GGA-PBEsol gives La3Pd3PtGa4 (space group Imm2) a calculated bandgap energy of 0.00 eV. r²SCAN gives the (010) surface of CaNi2P4 (space group Fddd) (6.9 Å film) a calculated bandgap energy of 0.00 eV. HSE gives Cl1 Ni1 O3 Sr2 (space group #129) a calculated bandgap energy of 0.00 eV. HISS predicts that the (11-20) surface of CoCu3Al6 (space group P3m1) (6.1 Å film) has a calculated bandgap energy of 0.00 eV. rSCAN predicts that Al3 Co1 Pt2 (space group #123) has a calculated bandgap energy of 0.00 eV. r²SCAN gives the (10-10) surface of MnAl5 (space group P-62m) (4.0 Å film) a calculated bandgap energy of 0.00 eV. HSE gives the Hf1 Ru2 Si2(1 0 0) surface (space group #139) (8.1 Å film) a calculated bandgap energy of 0.00 eV. HSE gives the Co1 Si1 Ta4(1 0 0) surface (space group #97) (12.2 Å film) a calculated bandgap energy of 0.00 eV.